Computed values

| formula | space group | case | functional | remark | result |
|---|---|---|---|---|---|
| geikielite (MgTiO3) | R-3 | -4.5% uniaxial strain along [0001] | rigid-ion Morse (force field) | - | E_strained − E_unstrained 16.55 meV atom⁻¹; uniaxial normal stress (compression negative) -11.13 GPa |
| AsBa2GaPd6 | R-3m | -1.5% [0001] uniaxial strain | HSE | - | E_strained − E_unstrained 0.951 meV atom⁻¹; uniaxial normal stress (compression negative) -0.890 GPa |
| Fe5NiPdPt | Amm2 | biaxially strained by +1% in the (001) plane, cell otherwise fixed | MACE-MPA-0 (machine-learned potential) | - | E_strained − E_unstrained 2.711 meV atom⁻¹; avg. in-plane stress (+ = tension) 3.292 GPa |
| Sr2GaP2O8F2 | P21/c | +0.75% biaxial strain in the (001) plane | HSE | - | E_strained − E_unstrained 0.648 meV atom⁻¹; avg. in-plane stress (+ = tension) 1.056 GPa |
| antimony selenide iodide (SbSeI) | Pnma | under biaxial strain of +0.75% in the (001) plane | DFT-LDA | - | E_strained − E_unstrained 0.433 meV atom⁻¹; avg. in-plane stress (+ = tension) 0.343 GPa |
| Ga2Al2PAs3 | P3m1 | -1% uniaxial strain along [0001] | PET-OMAD-S (machine-learned potential) | - | E_strained − E_unstrained 0.918 meV atom⁻¹; uniaxial normal stress (compression negative) -1.336 GPa |
| K4WO5 | I4 | -1% biaxial strain in the (110) plane | Hartree-Fock | doubtful: the cells may differ in a second way, such as a distortion that only some of them made, so their differences needn't come from the stated change | E_strained − E_unstrained -0.704 meV atom⁻¹; avg. in-plane stress (+ = tension) -0.370 GPa |
| strontium orthovanadate (Sr3V2O8) | C2 | under biaxial strain of +0.8% in the (001) plane | PET-OMAD-S+D3(BJ) (machine-learned potential) | - | E_strained − E_unstrained 0.735 meV atom⁻¹; avg. in-plane stress (+ = tension) 1.085 GPa |
| MgCdSeTe | R3m | +1% biaxial strain in the (10-10) plane | GGA-PBEsol | - | E_strained − E_unstrained 1.038 meV atom⁻¹; avg. in-plane stress (+ = tension) 0.608 GPa |
| D019 Fe3Ga | P63/mmc | under biaxial strain of +3% in the (0001) plane | GGA-PBEsol | doubtful | E_strained − E_unstrained 21.17 meV atom⁻¹ |
| AsC2Nb4Zn | P-6m2 | under biaxial strain of +1.5% in the (0001) plane | MACE-MPA-0 (machine-learned potential) | - | E_strained − E_unstrained 4.930 meV atom⁻¹; avg. in-plane stress (+ = tension) 3.523 GPa |
| ordered Zr2Te2.5S0.5 | C2/m | under biaxial strain of +3% in the (010) plane | PET-OMAD-S (machine-learned potential) | - | E_strained − E_unstrained 14.13 meV atom⁻¹; avg. in-plane stress (+ = tension) 2.684 GPa |
| L12 CrPt3 | - | under biaxial strain of +1.5% in the (110) plane | CHGNet 0.3.0 (machine-learned potential) | - | E_strained − E_unstrained 4.036 meV atom⁻¹; avg. in-plane stress (+ = tension) 2.856 GPa |
| Ag2HgSnSe4 | Pmn21 | +2% uniaxial strain along [001] | MACE-MPA-0 (machine-learned potential) | - | E_strained − E_unstrained 1.831 meV atom⁻¹; uniaxial normal stress (compression negative) 1.014 GPa |
| Mg2Pb3S2Se3 | Imm2 | uniaxial strain ∥ [100]: +1.5%, transverse dimensions constant | SevenNet-0 (machine-learned potential) | - | E_strained − E_unstrained 1.514 meV atom⁻¹; uniaxial normal stress (compression negative) 1.264 GPa |
| AsCsK2O4 | I-42m | -1% [110] uniaxial strain | GGA-PBEsol | - | E_strained − E_unstrained 0.101 meV atom⁻¹; uniaxial normal stress (compression negative) -0.136 GPa |
| double perovskite La2LiNbO6 | - | under biaxial strain of +1.2% in the (001) plane | GGA-PBEsol | - | E_strained − E_unstrained 1.720 meV atom⁻¹; avg. in-plane stress (+ = tension) 1.850 GPa |
| Bi8Te3 | R-3m | under biaxial strain of -1% in the (0001) plane | mBEEF | - | E_strained − E_unstrained 1.554 meV atom⁻¹; avg. in-plane stress (+ = tension) -0.736 GPa |
| V3Al | Pm-3n | +1.5% biaxial strain in the (001) plane | BEEF-vdW | doubtful | E_strained − E_unstrained -0.719 meV atom⁻¹ |
| As2GaIn3Sb2 | Pmm2 | +1% [010] uniaxial strain | GGA-PBEsol | - | E_strained − E_unstrained 0.512 meV atom⁻¹; uniaxial normal stress (compression negative) 0.688 GPa |
| HgIn2Pt3 | P4/mmm | under biaxial strain of +1.5% in the (001) plane | r²SCAN | doubtful | E_strained − E_unstrained 1.288 meV atom⁻¹ |
| Ge3Ru2 | R-3c | biaxially strained by +1% in the (10-10) plane, cell otherwise fixed | GGA-PBEsol | - | E_strained − E_unstrained 3.546 meV atom⁻¹; avg. in-plane stress (+ = tension) 3.551 GPa |
| VS | Pnma | +1.6% uniaxial strain along [100], other dimensions held | SevenNet-l3i5 (machine-learned potential) | - | E_strained − E_unstrained 2.317 meV atom⁻¹; uniaxial normal stress (compression negative) 3.365 GPa |
| Ta7W | Cmmm | +2% [100] uniaxial strain | EAM (force field) | - | E_strained − E_unstrained 3.369 meV atom⁻¹; uniaxial normal stress (compression negative) 3.089 GPa |
| gray arsenic | - | +1.5% [11-20] uniaxial strain | r2SCAN+rVV10 | - | E_strained − E_unstrained 1.277 meV atom⁻¹; uniaxial normal stress (compression negative) 1.323 GPa |
| Sb4Te3 | R-3m | -1.5% [11-20] uniaxial strain | GGA-PBEsol | - | E_strained − E_unstrained 1.205 meV atom⁻¹; uniaxial normal stress (compression negative) -0.783 GPa |
| TiWAlC | P-6m2 | +0.5% uniaxial strain along [1-100] | PET-MAD-S 1.6 (machine-learned potential) | - | E_strained − E_unstrained 0.263 meV atom⁻¹; uniaxial normal stress (compression negative) 1.315 GPa |
| CHf3N3Nb | Amm2 | biaxially strained by -1.5% in the (001) plane, cell otherwise fixed | r²SCAN | doubtful | E_strained − E_unstrained 12.37 meV atom⁻¹ |
| Hf2Pt2S3Se5 | P3m1 | -2% [1-100] uniaxial strain | PET-MAD-S 1.6+D3(BJ) (machine-learned potential) | - | E_strained − E_unstrained 3.042 meV atom⁻¹; uniaxial normal stress (compression negative) -2.212 GPa |
| Co2O3Sr | Cmmm | [001], [010] shear strain component = +3.38% | PET-OMat-S (machine-learned potential) | - | E_strained − E_unstrained 1.846 meV atom⁻¹; shear stress τ 0.988 GPa |
| AuCuPd4Sn2 | Pmmm | under biaxial strain of -4.5% in the (001) plane | PET-OMat-S (machine-learned potential) | - | E_strained − E_unstrained 37.79 meV atom⁻¹; avg. in-plane stress (+ = tension) -8.717 GPa |
| dibismuth tetroxide (BiO2) | C2/c | under biaxial strain of -3% in the (100) plane | HSE | doubtful: two programs disagree under PBEsol | E_strained − E_unstrained 14.82 meV atom⁻¹ |